hybrid DFT (HSE06) run on InMg2NaS4 (space group #121) finished: volume = 24.6 Å³ per atom